* Ta(CH$_3$O)$_3$(NH$_3$)* → Ta(CH$_3$O)$_3$(NH$_2$)* + H* on the N-terminated ε-TaN(10$\bar{1}$1) surface: rev-vdW-DF2 d$_{TS}$(N-H), breaking bond 1.35 Å, modulus of the imaginary harmonic frequency of the transition structure on a rigid slab 1175 cm-1, net QTAIM charge on the adsorbate in the transition state -0.21 e, ZPVE correction to the forward barrier height -0.18 eV